First-principles data

r2SCAN predicts that a (10-10) slab of Al5InSr3Ba2 [P-6m2, #187] (terminated by 2 Ba, with 2 Al beneath) has a vacuum work function of 2.25 eV. r2SCAN gives a (100) slab of CuCa3Sr [P21/m, #11] (Sr-terminated, with Ca beneath) a vacuum work function of 2.78 eV. r2SCAN gives the (110) surface of SrMg11Ag [C2/m] (ending in Mg over Mg and Mg3Ag) a vacuum work function of 3.58 eV. r2SCAN predicts that a (110) slab of ordered Zr0.125Ti0.875N [Fm-3m, #225] (Ti4N4-terminated, with ZrTi3N4 beneath) has a vacuum work function of 3.07 eV. r2SCAN predicts that a (10-11) slab of Sn3Y5 [P63/mcm, #193] (Y-terminated, with Sn beneath) has a vacuum work function of 3.31 eV. Measurements on VSi2 (P6222) find a work function of 3.2 eV (298 K). r2SCAN gives a (10-11) slab of hexagonal VSi2 (terminated by half a plane of Si, with Si beneath) a vacuum work function of 4.72 eV. r²SCAN+rVV10 gives a (10-1) slab of La6AsTe3S2 [C2/m, #12] (terminated by 3 La, with AsTe3S2 beneath) a vacuum work function of 2.64 eV. r²SCAN+rVV10 gives a (101) slab of Bi3Ba2 [Immm, #71] (terminated by half a plane of Bi, with Ba beneath) a vacuum work function of 3.07 eV. r2SCAN predicts that a (100) slab of GaPdHo [Pnma, #62] (Ga-terminated, with Pd beneath) has a vacuum work function of 4.38 eV. r2SCAN predicts that the (101) surface of Mn3Co4Si [I4/mmm] (ending in Co over Si) has a vacuum work function of 4.18 eV. r2SCAN gives a (111) slab of A15 CoV3 (terminated by half a plane of Co, with 3 V beneath) a vacuum work function of 3.89 eV. r2SCAN predicts that a (20-1) slab of TaTi5C4 [C2/m, #12] (terminated by half a plane of Ti, with Ti and 2 C beneath) has a vacuum work function of 3.65 eV. r2SCAN gives a (10-11) slab of AlTa3C2 [P63/mmc, #194] (C-terminated, with AlC beneath) a vacuum work function of 4.87 eV. r2SCAN predicts that a (110) slab of Ru2ScSr6O12 [C2/m, #12] (O-terminated, with Sr beneath) has a vacuum work function of 3.16 eV. r2SCAN gives a (10-11) slab of Zn3Cu2Ce [P6/mmm, #191] (terminated by half a plane of Zn, with Cu beneath) a vacuum work function of 3.96 eV. r2SCAN predicts that a (001) slab of InNa2 [C2221, #20] (terminated by half a plane of Na, with Na, Na and In beneath) has a vacuum work function of 2.54 eV. r2SCAN gives a (0001) slab of Al3AuCa3Si2 [P-62m, #189] (Ca3Au-terminated, with Al3Si2 beneath) a vacuum work function of 3.35 eV. r2SCAN gives a (100) slab of GaAu5Mg [P4/mmm, #123] (terminated by half a plane of MgAu2, with Au3Ga beneath) a vacuum work function of 4.57 eV. r2SCAN gives the (20-1) surface of V3Se4 [C2/m] (ending in Se over VSe) a vacuum work function of 4.95 eV. r2SCAN predicts that a (101) slab of Rh6CrMg5 [Immm, #71] (terminated by 2 Mg, with 2 Rh and MgCr beneath) has a vacuum work function of 3.68 eV. r2SCAN gives the (100) surface of B2 MgAg [Pm-3m] (ending in half a plane of Ag over Mg) a vacuum work function of 4.03 eV. r2SCAN gives a (0001) slab of ZnBiF6 [P-31c, #163] (terminated by half a plane of Zn, with 3 F beneath) a vacuum work function of 7.57 eV. r2SCAN gives a (110) slab of SnPd2Ho [Fm-3m, #225] (SnPd2Ho-terminated, with SnPd2Ho beneath) a vacuum work function of 3.57 eV. r2SCAN predicts that the (010) surface of Cu2AuGa [Pmmn] (ending in half a plane of AuGa over 2 Cu) has a vacuum work function of 4.71 eV.